DFT results

Crystal	Symmetry	Method	Result
beryllium tin antimonide (BeSnSb₂)	I4̄2d	r2SCAN+rVV10	conduction-band effective mass 0.27 m_0
LiVO2F2	P21/c	r2SCAN meta-GGA	hole effective mass along the c axis 2.4 m_0; hole eff. mass (b direction) 2.8 m_0